Calculations on calcium selenite (CaSeO₃) in #14 (600 K) with r2SCAN yield a frequency below which heat is carried (50%) of 58 cm-1 and a frequency below which heat is carried (90%) of 199 cm-1.

With r2SCAN+U, we obtain for SrFe2(SO3)4 in P2/m (at 600 K) a frequency below which heat is carried (50%) of 57 cm-1 and a frequency below which heat is carried (90%) of 216 cm-1.

With r2SCAN, we obtain for InAl₂N₃ in #36 (300 K) a frequency below which heat is carried (50%) of 68 cm-1 and a frequency below which heat is carried (90%) of 261 cm-1.

Calculations on Tb₃GaO₆ in #36 (600 K) with r2SCAN yield a frequency below which heat is carried (50%) of 53 cm-1 and a frequency below which heat is carried (90%) of 149 cm-1.

Calculations on Sr₂SnO(PO₄)₂ in #15 (300 K) with r2SCAN yield a frequency below which heat is carried (50%) of 66 cm-1 and a frequency below which heat is carried (90%) of 291 cm-1.

With r2SCAN, we obtain for ZrNb₃O₆ in #148 (300 K) a frequency below which heat is carried (50%) of 55 cm-1 and a frequency below which heat is carried (90%) of 113 cm-1.

With r2SCAN+U, we obtain for Ni2P5O15 in P2/c (at 600 K) a frequency below which heat is carried (50%) of 60 cm-1 and a frequency below which heat is carried (90%) of 194 cm-1.

With r2SCAN, we obtain for YScTeO₆ in #163 (600 K) a frequency below which heat is carried (50%) of 73 cm-1 and a frequency below which heat is carried (90%) of 183 cm-1.